First-principles data

Within RPBE//rev-vdW-DF2, the reaction cyclo[CH(O)CH2CH2CHCHCH]* + O* → cyclo[CH(O)CH2CHCHCHCH]* + OH* on Mo(110) (remark: not checked against measurements) is found to have a ΔE<sub>r</sub> (each adsorbed species calculated separately) of 0.71 eV. *CH<sub>2</sub>CH<sub>2</sub>OH → *CHCH<sub>2</sub>OH + *H over Ru(0001) was studied in r²SCAN+rVV10//rev-vdW-DF2 (remark: not checked against measurements), where its ΔE<sub>r</sub> (each adsorbed species calculated separately) equals -0.30 eV.